Computed values

According to r2SCAN, MnAl3 in I4/mmm (no spin) has a volume of 14 Å³/atom.
At the r²SCAN+rVV10 with HSE06 band edges level, BiF3(010)/cubic GeTe(100), lattice match 3 shows a valence offset (film less substrate) of -5.12 eV.
According to r²SCAN+rVV10, Rb2CaH4(001) with a CaMg2As2(0001) overlayer has a work of separation of 0.442 J/m², a shortest distance across of 2.05 Å and an interface dipole of 1.91 eV.
According to r²SCAN+rVV10, P63/mmc NbSe2(0001) on P42/mnm TiO2(100) has a shortest distance across of 3.09 Å and an interface dipole of -0.0712 eV.
At the r²SCAN+rVV10 level, SrTa2Sb2O9 in Fmm2 shows a work of adhesion to Ag(001) by r2SCAN+rVV10 of 0.67 J/m², an energy of the interface with Ag(001) by r2SCAN+rVV10 of 1.83 J/m² and a wetting ratio with Ag(001) by r2SCAN+rVV10 of 0.26.
At the r²SCAN+rVV10 with HSE06 band edges level, P63/mmc La(0001) on P21/c La2SiO5(010), fit 2 (remark: this method failed a lab check: a barrier's change between two metals on one substrate) shows an electron barrier of 1.39 eV and a hole barrier of 4.85 eV.
At the r²SCAN+rVV10 level, RbSmO2(0001) with a Cu2HgSiTe4(001) overlayer shows a work of separation of 0.235 J/m², a shortest distance across of 3.51 Å and an interface dipole of 2.19 eV.
At the r²SCAN+rVV10 with HSE06 band edges level, Cmc21 Al4CO4(110) on P6322 BaAl2O4(0001) shows a valence offset (film less substrate) of 0.472 eV and a conduction offset (film less substrate) of 0.0463 eV.
At the r²SCAN+rVV10 level, Fe2B(101) with a Na(100) overlayer shows a work of separation of 1.25 J/m², a shortest distance across of 2.65 Å and a contact potential of -1.58 eV.
According to r²SCAN+rVV10 with HSE06 band edges, SrMg2Sb2(0001)/WSe2(0001) has a valence offset (film less substrate) of 0.784 eV and a conduction offset (film less substrate) of 0.664 eV.
At the r²SCAN+rVV10 level, LaOS(110) with a ZrGe2(001) overlayer shows a shortest distance across of 1.88 Å and an interface dipole of 0.654 eV.
At the r2SCAN level, Y5Al2Bi2 in Cmce shows a shear modulus of 33 GPa and a Young's modulus of 84 GPa.
At the r²SCAN+rVV10 level, ZnTe(100) with a HoTe(100) overlayer (remark: this method failed a lab check: work of separation) shows a work of separation of 0.890 J/m².
At the r2SCAN level, scandium(III) selenide in Fddd, no. 70 shows a bulk modulus of 52 GPa.
At the r²SCAN+rVV10 level, the Ir(001)/CaWO4(001) interface shows a spacing of 1.87 Å.
According to r²SCAN+rVV10, Sr3V2O8(0001) with a SrHCl(001) overlayer has a work of separation of 0.291 J/m², a shortest distance across of 3.00 Å and an interface dipole of 0.495 eV.
According to r²SCAN+rVV10 with HSE06 band edges, the Al(111)/tetragonal HfO2(101) interface, lattice match 2 (remark: this method failed a lab check: a barrier's change between two metals on one substrate) has an electron barrier of 1.14 eV and a hole barrier of 5.16 eV. As measured, Al on HfO2 has a Schottky barrier for electrons of 1.28 eV (film).
At the r2SCAN level, Ti5Zn2C3 in R-3m, no. 166 shows a shear modulus of 92 GPa and a Young's modulus of 228 GPa.
At the r²SCAN+rVV10 with HSE06 band edges level, the AuSn4(001)/Ba3V2O8(0001) interface (remark: this method failed a lab check: a barrier's change between two metals on one substrate) shows an electron barrier of 1.76 eV and a hole barrier of 3.58 eV.
According to r²SCAN+rVV10, Mg4Nb2O9(0001) with an AlSb(111)A overlayer, lattice match 2 has a work of separation of 1.12 J/m², a shortest distance across of 1.89 Å and an interface dipole of 2.02 eV.
At the r2SCAN level, a (1 1 4) slab of TiMo3 in Immm, no. 71 shows a work function of 4.1 eV.
At the r²SCAN+rVV10 with HSE06 band edges level, 1L-GeSe/1L-WSe2 shows an electron barrier from the lower sheet into the upper of 0.380 eV.
At the r²SCAN+rVV10 with HSE06 band edges level, TaON(100)/Ag2O3(010) shows a valence offset (film less substrate) of 0.464 eV and a conduction offset (film less substrate) of 1.84 eV.
According to r²SCAN+rVV10, BaMg2As2(0001) with an Ag(111) overlayer, lattice match 2 (remark: this method failed a lab check: work of separation) has a work of separation of 1.13 J/m².